According to DFT-PBEsol, Sc4BiS3 (Pmmm) has a density of states within about 0.4 eV of the Fermi energy of 0.507 states/eV per atom. According to SevenNet-0 (machine-learned potential), the point defect Fe_V in tetragonal VPt₉Pd₂ (P4/mmm) (1 in every 4 substituted) has a ΔE_sub of 1.75 eV. According to DFT-PBEsol, the (001) cubic BaPdGe surface (P2₁3) (10.1 Å thick layer) has a work function Φ of 3.14 eV. At the BEEF-vdW level, Sc2IrCo (Fm-3m) shows a density of states within about 0.2 eV of the Fermi energy of 0.341 states/eV per atom, a ⟨vF⟩ of 5.349 10⁵ m/s, a spin polarization near EF of 31.21 % and a maximum local spin moment of 0.762 Bohr magnetons. At the DFT-r2SCAN level, CaMg5Se6 (C2/m) shows a calculated largest energy gap near the Fermi level of 2.832 eV and a calculated energy of the lowest unoccupied state relative to the highest occupied state of 2.832 eV. According to DFT-r2SCAN, monoclinic TiV₃C₂AsP (Cm) has a calculated energy band gap of 0.00 eV. According to DFT-r2SCAN, the (101̄0) surface plane of trigonal dimolybdenum carbide (Mo₂C) (P3̄1m) (18.0 Å thick layer) has a surface energy σ of 3.16 J m-2. At the optB88-vdW level, the point defect Sr_Mg in orthorhombic magnesium tetraboride (MgB₄) (Pnma) (1 in every 8 substituted) (remark: doubtful: it includes the strain energy of another functional's geometry) shows a ΔE_sub of 0.14 eV.